According to r²SCAN+rVV10, the reaction SiCl2* → SiCl* + Cl* (decomposition of an adsorbed fragment; the group's Cl moves to a surface Ge atom that is two bonds from its site) bridging the two atoms of one dimer (Ge and Ge) on otherwise unpassivated Si(001)-(2×1) with Ge in the topmost layer (in-plane supercell area 2.36 nm²) has a length of the new Cl-Ge bond in the product of 2.21 Å.